First-principles data

| Compound | System | Method | Remark | Result |
|---|---|---|---|---|
| c-Si | platinum–oxygen complex (Pt_{Si}–O_{i}), spin state with total moment 1 μB for defect charge +1 and 0 μB for defect charge 0 | HSE06 | from an extrapolated curve; such barriers missed their lab check, and real ones can be far lower | height of the crossing point above the initial-state minimum in the configuration coordinate diagram, electron capture at q = +1 1.29 eV |
| 4H-SiC | fluorine–vacancy complex (FC–VC), one C(h) and one C(k) site, total magnetic moment 1 μB in charge state +2 and 0 μB in charge state +1, metastable configuration for charge +2 | HISS | it has rearranged away from the named sites; from an extrapolated curve; such barriers missed their lab check, and real ones can be far lower | classical barrier to hole trapping by the defect in charge state +1, from configuration-coordinate curves 0.03 eV |